Calculated properties

Ga<sub>5</sub>AlP<sub>4</sub>As<sub>2</sub> (space group Pm, #6), N<sub>P</sub> defect (site 1 of 4), site fraction 1/8
functional: PBEsol
computed occupied-unoccupied gap: 0.000 eV

Ba2VO4 (space group P21/c), Cl substituting for O (site 3 of 4), 1 in 16
functional: HSE06
remark: doubtful: it includes the strain energy of another functional's geometry
substitution energy E<sub>sub</sub>: 2.35 eV

Be<sub>8</sub>PO<sub>7</sub> (space group Cm, #8), two dopants in close proximity
functional: r2SCAN
defect pairing energy (negative when pairing is favourable): -4.682 eV

Ba2In5Ga3 (space group P-4m2), neutral Ga interstitial, 30-atom cell, from the pure elements
functional: BEEF-vdW
remark: doubtful: it includes the strain energy of another functional's geometry
energy of formation: 1.89 eV

La<sub>2</sub>PdAgGe<sub>2</sub> (11-20) (space group P-6m2, #187), 4.4 Å thick layer
functional: HISS
remark: doubtful: it includes the strain energy of another functional's geometry
γ<sub>surf</sub>: 1.15 J/m^2

Ba<sub>2</sub>UMnO<sub>6</sub> (space group Fm-3m, #225)
functional: HSE06
remark: doubtful
computed max. energy gap near E<sub>F</sub>: 1.805 eV

CaSn<sub>2</sub>Bi<sub>2</sub> (space group R-3m, #166)
functional: PBEsol
volume: 31.5 A^3/atom

beta-MgMoO<sub>4</sub> (space group C2/m, #12), Pb<sub>Mo</sub> defect (site 1 of 2), site fraction 1/4
functional: HSE06
computed occupied-unoccupied gap: 2.967 eV
net spin magnetisation per cell: 2 μ_B
largest local magnetic moment (spin contribution): 0.757 μ_B

LaP<sub>5</sub> (space group P2<sub>1</sub>/m, #11), Ba<sub>La</sub> defect, 25% Ba doping
functional: HSE06
remark: doubtful: the result may owe much to the strain of another method's geometry
computed max. energy gap near E<sub>F</sub>: 0.281 eV
computed occupied-unoccupied gap: 0.000 eV

Y<sub>2</sub>NiGe<sub>3</sub> (space group P6/mmm, #191), Pt<sub>Ni</sub> defect, site fraction 1/4
functional: SCAN+rVV10
DOS within ~0.4 eV of E<sub>F</sub>: 0.348 states/eV per atom

Cu<sub>2</sub>HgGeS<sub>2</sub>Te<sub>2</sub> (110) (space group Fmm2, #42), 14.5 Å thick layer
functional: PBEsol
remark: doubtful: the gap is so narrow that the bands may be crossed or inverted
computed lowest direct bandgap: 0.144 eV

ZrNi<sub>3</sub>Ge<sub>2</sub>Si<sub>2</sub> (space group Pm, #6)
functional: HSE06
DOS within ~0.4 eV of E<sub>F</sub>: 0.282 states/eV per atom